Ta7NbC4 in Pm by PET-OMat-S (machine-learned potential) → transverse sound velocity vt of the polycrystalline aggregate 2.845 km/s, Debye temperature (elastic) 392.6 K
orthorhombic ordered Ta0.75Nb0.25Au2 in Immm, no. 71 by r2SCAN → transverse sound velocity vt of the polycrystalline aggregate 1.946 km/s, Debye temperature (elastic) 252.8 K
tetragonal VW3Pd2 in P4mm, no. 99 by PBEsol → transverse sound velocity vt of the polycrystalline aggregate 2.075 km/s, Debye temperature (elastic) 284.0 K
monoclinic La2Lu2Co2Sn5 in Cm, no. 8 by PET-OMat-S (machine-learned potential) → transverse sound velocity vt of the polycrystalline aggregate 1.985 km/s, Debye temperature (elastic) 226.9 K
monoclinic ordered Ga0.25Al0.75P0.5Sb0.5 in Cm, no. 8 by HSE06 → transverse sound velocity vt of the polycrystalline aggregate 3.259 km/s, Debye temperature (elastic) 370.6 K
Zn3HgGe2Te8 in C2 by PET-OMAD-S (machine-learned potential) → transverse sound velocity vt of the polycrystalline aggregate 1.762 km/s, Debye temperature (elastic) 188.3 K
tetragonal MnPd8 in I4/mmm, no. 139 by PBEsol → transverse sound velocity vt of the polycrystalline aggregate 2.347 km/s, Debye temperature (elastic) 322.6 K
orthorhombic MgZnAgF5 in Cmc21, no. 36 by PET-MAD-S 1.6 (machine-learned potential) → transverse sound velocity vt of the polycrystalline aggregate 2.271 km/s, Debye temperature (elastic) 326.7 K
orthorhombic ordered RbKZnSi0.5Ge0.5 in Amm2, no. 38 by SevenNet-0+D3(BJ) (machine-learned potential) → transverse sound velocity vt of the polycrystalline aggregate 1.457 km/s, Debye temperature (elastic) 154.1 K
CuAg3Hg2Sn2Te8 in C2 by PET-MAD-S 1.6 (machine-learned potential) → transverse sound velocity vt of the polycrystalline aggregate 1.379 km/s, Debye temperature (elastic) 144.1 K
monoclinic Cs2Cd2SnTe4 in C2/m, no. 12 by PBEsol → transverse sound velocity vt of the polycrystalline aggregate 1.477 km/s, Debye temperature (elastic) 146.9 K
Mo8AlCdGe2C4 in Imm2 by PET-MAD-S 1.6 (machine-learned potential) → transverse sound velocity vt of the polycrystalline aggregate 3.339 km/s, Debye temperature (elastic) 462.0 K
monoclinic Sc6Te3S2 in C2, no. 5 by PBEsol → transverse sound velocity vt of the polycrystalline aggregate 2.515 km/s, Debye temperature (elastic) 296.0 K
orthorhombic ZrNb2Ti3Ge2Si in Amm2, no. 38 by PET-MAD-S 1.6 (machine-learned potential) → transverse sound velocity vt of the polycrystalline aggregate 3.527 km/s, Debye temperature (elastic) 455.8 K
monoclinic In3Ga3AsP5 in Pm, no. 6 by HSE06 → transverse sound velocity vt of the polycrystalline aggregate 2.716 km/s, Debye temperature (elastic) 310.4 K
monoclinic CrWCo10 in Cm, no. 8 by SevenNet-0 (machine-learned potential) → transverse sound velocity vt of the polycrystalline aggregate 2.399 km/s, Debye temperature (elastic) 359.0 K
orthorhombic Li9SiGe2 in Immm, no. 71 by MACE-MPA-0 (machine-learned potential) → transverse sound velocity vt of the polycrystalline aggregate 2.994 km/s, Debye temperature (elastic) 399.6 K
Sr2AgGa in Amm2 by PBEsol → transverse sound velocity vt of the polycrystalline aggregate 1.605 km/s, Debye temperature (elastic) 171.8 K
triclinic ordered Ge0.5Sn0.25Si0.25O2 in P-1, no. 2 by MACE-MPA-0 (machine-learned potential) → transverse sound velocity vt of the polycrystalline aggregate 4.691 km/s, Debye temperature (elastic) 721.1 K
Sc2Pd12BiSb in I4/mmm by MACE-MPA-0 (machine-learned potential) → transverse sound velocity vt of the polycrystalline aggregate 2.204 km/s, Debye temperature (elastic) 288.1 K
La8Bi2SbAs3Te2 in P-1 by PET-OMat-S (machine-learned potential) → transverse sound velocity vt of the polycrystalline aggregate 2.100 km/s, Debye temperature (elastic) 216.5 K
triclinic ordered K0.5Rb0.5SeO4F in P1, no. 1 by SevenNet-l3i5 (machine-learned potential) → transverse sound velocity vt of the polycrystalline aggregate 1.341 km/s, Debye temperature (elastic) 170.6 K
orthorhombic Cu2Al4AsPSe4 in C222, no. 21 by r2SCAN → transverse sound velocity vt of the polycrystalline aggregate 2.915 km/s, Debye temperature (elastic) 347.9 K
tetragonal Zr2Ti2PdAu in I-4m2, no. 119 by r2SCAN → transverse sound velocity vt of the polycrystalline aggregate 2.123 km/s, Debye temperature (elastic) 268.6 K